Simulation summary

a free-standing (-111) film of 6 cation layers cut from monoclinic (P21/c) Hf0.5Zr0.5O2, Hf and Zr in alternate planes, bare, doped with 2 Lu for Hf and 1 O vacancy per 44 Å² cell, dopants in the outermost cation layer by LDA on r²SCAN+rVV10 geometries (remark: not checked against measurements) → ΔE_sol for host + bixbyite Lu2O3 → Lu-doped host + monoclinic HfO2 -0.157 eV per Lu, change in the vacuum level difference across the slab relative to the undoped slab (surface closer to the dopants minus surface farther away) -0.85 eV